Q: What does SevenNet-l3i5 (machine-learned potential) give for hexagonal C1 S1 Sc2 (P6₃/mmc)?
A: The volume per atom is 15.5 Å³/atom.

Q: What does PBEsol give for monoclinic Al4 As1 Ga6 N3 P6 (C2)?
A: The volume per atom is 17.1 Å³/atom.

Task: estimate the r2SCAN+D3(BJ) result for triclinic S1 Se3 (P1).
Answer: volume per atom 27.8 Å³/atom

Task: estimate the r2SCAN result for Mg2Pd3Bi (C2/m).
Answer: volume per atom 17.5 Å³/atom

Q: What does PBEsol give for orthorhombic Al6 Co1 Ga2 (Immm)?
A: The volume per atom is 16.9 Å³/atom.

Q: What does PET-MAD-S 1.6+D3(BJ) (machine-learned potential) give for hexagonal BiSeBr (bismuth selenobromide) (P6₃mc)?
A: The volume per atom is 31.4 Å³/atom.

Task: estimate the SevenNet-l3i5 (machine-learned potential) result for rhombohedral In3 La3 O12 Sc2 (R3).
Answer: volume per atom 15.0 Å³/atom

Task: estimate the SevenNet-l3i5 (machine-learned potential) result for Ru6Pt (R-3m).
Answer: volume per atom 14.2 Å³/atom